Formula; Symmetry; System; Functional; Remark; Surface energy per unit area [J/m2]
mercury zinc telluride (HgZn4Te5); #119; (100)-oriented surface, t_film = 4.4 Å; r2SCAN; -; 0.22
CsClF; #139; (110)-oriented surface, t_film = 9.0 Å; HSE06; -; 0.09
Ga5N2P3; Imm2; (100) surface, 7.1 Å film; r2SCAN; -; 0.78
MoNiCu intermetallic; #187; (11-20)-oriented surface, t_film = 6.1 Å; r2SCAN; -; 2.70
MnCuGa intermetallic; #187; (11-20)-oriented surface, t_film = 10.2 Å; AM05; doubtful: it includes the strain energy of another functional's geometry; 1.90
BaMnPtO6; P312; (11-20) surface, 7.7 Å film; PBEsol+SOC; doubtful: it includes the strain energy of another functional's geometry; 0.92
Zr2Sn intermetallic; #62; (001)-oriented surface, t_film = 18.2 Å; r²SCAN+SOC; doubtful: it includes the strain energy of another functional's geometry; 1.77
Ti2Au intermetallic; #139; (001)-oriented surface, t_film = 5.6 Å; HSE06; doubtful: it includes the strain energy of another functional's geometry; 3.22
TaSiC2; #8; (010)-oriented surface, t_film = 6.5 Å; HSE06; doubtful: it includes the strain energy of another functional's geometry; 1.95
ScAuSn; P63mc; (10-10) surface, 15.7 Å film; CHGNet 0.3.0 (machine-learned potential); -; 0.49
cadmium monosulfide (CdS); #59; (010)-oriented surface, t_film = 19.1 Å; r2SCAN; -; 0.30
SrAg2Al2; I4/mmm; (100) surface, 8.7 Å film; rev-vdW-DF2; doubtful: it includes the strain energy of another functional's geometry; 1.03
Sr3GeO; #62; (001)-oriented surface, t_film = 7.1 Å; PBEsol+D3; doubtful: it includes the strain energy of another functional's geometry; 0.93
scandium palladium arsenide (ScPd7As2); #139; (100)-oriented surface, t_film = 4.0 Å; PET-OMat-S (machine-learned potential); -; 1.17
barium vanadium trisulfide (BaVS3); #36; (010)-oriented surface, t_film = 22.8 Å; PBEsol; -; 0.34
chromium diphosphide (CrP2); #12; (100)-oriented surface, t_film = 10.6 Å; HSE03; doubtful: it includes the strain energy of another functional's geometry; 1.69
sodium lanthanum selenide (NaLaSe2); #166; (11-20)-oriented surface, t_film = 13.0 Å; WC; doubtful: it includes the strain energy of another functional's geometry; 0.70
ZrNbNO3; #4; (100)-oriented surface, t_film = 10.0 Å; HISS; doubtful: it includes the strain energy of another functional's geometry; 1.41
tantalum molybdenum nitride (TaMoN); #129; (101)-oriented surface, t_film = 8.6 Å; optB88-vdW; doubtful: it includes the strain energy of another functional's geometry; 3.51
HfAuCuIn intermetallic; #216; (110)-oriented surface, t_film = 4.6 Å; r²SCAN+SOC; doubtful: it includes the strain energy of another functional's geometry; 1.19
cesium tin antimonide (CsSnSb); #186; (11-20)-oriented surface, t_film = 9.0 Å; WC; doubtful: it includes the strain energy of another functional's geometry; 0.42
Hf2RuPdBi2 intermetallic; #122; (010)-oriented surface, t_film = 9.0 Å; LDA; doubtful: it includes the strain energy of another functional's geometry; 1.57
Cd2HgS2Se; #36; (100)-oriented surface, t_film = 18.9 Å; vdW-DF3-opt2; doubtful: it includes the strain energy of another functional's geometry; 0.45
aluminum monophosphide (AlP); #136; (001)-oriented surface, t_film = 7.8 Å; PET-OMat-S (machine-learned potential); -; 0.81